Simulation summary

PBEsol gives the band of the torsion of OH bonded to Si (one mode per cell) at the reacting site after the step O-HfCl3* + N2H4 → O-HfCl2(NHNH2)* + HCl (earlier: HfCl4 binds at O-H and loses Cl as HCl) on hydroxylated (101) face of α-cristobalite SiO2 with 4.9 OH nm⁻² present as single silanols (1.6 nm² cell) (remark: such values missed their lab check in r2SCAN+rVV10; the product may have lower forms) a harmonic frequency of 824 cm^-1.
HSE06 ΔSCF on r2SCAN+rVV10 geometries gives a B atom (in C2H6B; bonded to 2 C, and to Si of the surface) of reacted BMe3 (split into C2H6B (on Si) and CH3 (on Si)) on bare Si(100) in the p(2×2) buckled-dimer reconstruction (coverage 0.85 per nm²) (remark: its lab check passed, but had no case like this; other products may be lower; less sure, as electrons probably drifted into a level that the hole pulls down) a B 1s binding energy (referenced to the vacuum level of the adsorbate-free surface, calibrated to one measured line) of 194.34 eV.
ωB97X-D3(BJ) predicts that gaseous Si(SiMe3)Cl3⁻ (doublet, anion of: trichloro(trimethylsilyl)silane) has a Hirshfeld charge of the central Si atom of 0.07 e, a Hirshfeld charge on the trimethylsilyl ligand of -0.18 e, a lowest net atomic charge on Cl from Hirshfeld population analysis of -0.33 e, a highest net charge on an individual chlorine atom from Hirshfeld population analysis of -0.23 e, a Hirshfeld spin population on the central Si atom of 0.56 and a Hirshfeld spin population on the trimethylsilyl ligand of 0.07.
r2SCAN+rVV10 gives an adsorbed Si monomer on clean NiSi(010) (Miller indices referred to the Pnma cell with shortest edge b) (remark: the thin slab distorts; the surface is metastable, as it has a lower form) a nearest-neighbor Ni distance at the lowest-energy site of 2.31 Å, an adatom z coordinate at its ground-state site, with the clean surface's topmost atom at z = 0 of 0.79 Å, a Bader charge q in the most favorable site of 0.20 e and an adatom local spin magnetic moment, magnitude, by Hirshfeld analysis at the energetically most favourable site of 0.00 μ_B.
ωB97M-V//ωB97X-D3(BJ) gives gaseous GeH3(CF3) (name: (trifluoromethyl)germane) a change in cation energy upon geometry optimization from the neutral structure of -1.38 eV.
r2SCAN predicts that an O atom (bonded to 1 In and 3 Zn at 1.94 to 2.18 Å) in amorphous oxide with a metal composition of In:Ga:Zn = 2:1:1 (defect-free, quenched sample 3) (remark: such values missed their lab check; a learned potential made the glass) has a ¹⁷O quadrupole coupling constant (C_Q) of -1.81 MHz and a quadrupolar asymmetry of 0.36.
PW6B95-D3(BJ)//ωB97X-D3(BJ) predicts that the product complex of the gas-phase protolysis Rh(cod)Cp + HI → Rh(cod)I + CpH (singlet; cod: 1,5-cyclooctadiene) (remark: not checked against measurements) has an enthalpy relative to the separated reactants at 298 K of -36.4 kJ mol⁻¹.
r2SCAN-D4//ωB97X-D3(BJ) gives the gas-phase reaction NH3 + SiCl(OSiH3)3 → HCl + Si(NH2)(OSiH3)3 (second reactant: a molecular model of a chloride; surface modeled: silica) (remark: not checked against measurements) a reaction enthalpy ΔHr (298 K) of 31.8 kJ mol⁻¹.
LC-ωPBE-D3(BJ)/SMD//B3LYP-D4 predicts that the aqueous cleavage of the Sn-O bond of Sn(CH3)(OH)2-OSn(OH)2CH3 (a cluster model of a tin-oxo resist) by oxalic acid (3 further explicit waters, etchant at 1 mol/L, a path on which the metal first binds the new group) (remark: this method missed its lab check; includes the metal's uptake of water; the metal may hold too few waters; forms with a further bridge, which can be much lower, were left out) has a G_rel of the 4th TS (Sn–O bond-breaking step, 25 °C, separated reactants as reference) of -32.4 kJ mol⁻¹ and a ΔG(separated reactants → product complex) at 25 °C of -50.0 kJ mol⁻¹.
PBE0-D3(BJ) predicts that the gas-phase reaction AlCp3 → AlCp2 + Cp has a shortest Al-C bond length to the leaving ligand in the reactant of 2.033 Å, a longest Al–C distance to the leaving group in the reactant of 3.364 Å, a total Wiberg-Mayer bond order to the leaving ligand of 0.85, a k_rel (relaxed force constant) of the bond undergoing dissociation of 133 N/m, a q_Bader(leaving ligand) in the reactant of -0.75 e and an electronic dissociation energy to unrelaxed fragments of 336 kJ mol⁻¹.
RPBE-D3//r2SCAN+rVV10 gives InMe3 adsorbed on β-Si3N4(0001) with 6.0 F and 6.0 NH per nm² (coverage 0.67 per nm², intact) (remark: not checked against measurements) an Ead (negative values indicate attraction to the surface) of -0.47 eV.
B3LYP-D4/C-PCM with 12 explicit outer waters predicts that aqueous [Ga(HP2O7)(OH)(H2O)3]⁻ (octahedral, singlet, ligand bound by 2 phosphoryl O, protonated at phosphoryl O; ligand, in any protonation state: pyrophosphate) has a mean coordination bond length ⟨Ga–O(phosphoryl)⟩ of 1.983 Å, a d_avg(Ga–OH) of 1.950 Å, a Ga–water bond distance (avg.) of 2.034 Å, a number of H-bonds donated by the solute to the outer waters of 5 and a total number of HBs accepted from the outer solvating waters of 8.
PW6B95-D3(BJ)//ωB97X-D3(BJ) predicts that the reactant complex of the gas-phase abstraction Ru(C6H6)(chd) + H → Ru(cyclo[CH2CHCHCHCHCH])(C6H6) + H2 (doublet; chd: 1,3-cyclohexadiene) (remark: not checked against measurements) has an enthalpy relative to the separated reactants at 298 K of -65.1 kJ mol⁻¹.
r2SCAN+rVV10 gives the NiAl/AlN/NiAl stack in short circuit ((0001)-oriented wurtzite film, Al-terminated (001) electrodes) (8 cation planes thick, CsCl-type NiAl strained to fit the film, abrupt single-domain model) (remark: not checked against measurements) a mean out-of-plane polar shift between the cation and anion sublattices in the bulk of 0.59 Å.
r2SCAN+rVV10 predicts that the reaction Al* + DME(g) → Al(DME)* (DME = 1,2-dimethoxyethane) at a top Al atom (originally bonded to 3 O and 3 F) on fluorinated α-Al2O3(0001), with 15.3 F per nm² (1.37 nm² cell) (remark: not checked against measurements; a state may be metastable) has a reaction energy ΔE for taking up the ligand of 0.16 eV.
harmonic transition-state theory on r2SCAN+rVV10//rev-vdW-DF2 predicts that decomposition of surface-bound cyclo[C(C(CH)(CH2))CCHC(CH3)CHCH] to adsorbed cyclo[C(C(CH)(CH2))CCHC(CH2)CHCH] and adsorbed H over Ru(10-15) (remark: the same calculation in rev-vdW-DF2 missed its lab check on barriers) has a log10(k1/s⁻¹), forward step, T = 200 °C of 7.7, a log10(k1/s⁻¹), forward step, T = 300 °C of 8.6, a log10(k1/s⁻¹), forward step, T = 400 °C of 9.2 and a log10 kb (s⁻¹ per site, unit coverages) at 300 °C of 3.2.